DFT results

Compound, System, Theory, Remark, Result
IrSi growth on Si-terminated IrSi(011) (unit cell with b < a < c) by thermal ALD with Ir(CH2CHCH2)(CO)3 dosed first and SiH2I2 second, "doses: 10 Pa for 2 s then 100 Pa for 10 s, with 5 s purges", a mean-field microkinetic model on optB88-vdW//rev-vdW-DF2 (worse than guessing on published processes), "this model missed its lab check; growth from the precursor alone may be false; the model has no sink for the precursor's carbon, so any that stays limits growth; some by-products' volatility is assumed; no growth of IrSi, with solid SiC favoured; that may be false, as this functional puts deposition too far uphill", net growth per cycle of iridium at a deposition temperature of 100 °C 0.00 atoms/nm²; net growth per cycle of silicon at a deposition temperature of 100 °C 0.00 atoms/nm²; net growth per cycle of iridium at a deposition temperature of 200 °C 0.15 atoms/nm²; net growth per cycle of silicon at a deposition temperature of 200 °C 0.25 atoms/nm²
Ir thermal ALD on Ir(111) with Ir(Me-amd)(CO)2 precursor and O3 co-reactant, "doses: 10 Pa for 2 s then 100 Pa for 10 s, with 5 s purges, Me-amd: N,N'-dimethylacetamidinate", a mean-field microkinetic model on rev-vdW-DF2 (worse than guessing on published processes), "this model missed its lab check; the model has no sink for the precursor's carbon, so any that stays limits growth; saturation is unsure, as dense layers rebuild the surface; no growth of Ir, with solid IrO2 favoured; that may be false, as this functional puts deposition too far uphill; not yet steady", net growth per cycle of iridium at a deposition temperature of 100 °C 0.091 atoms/nm²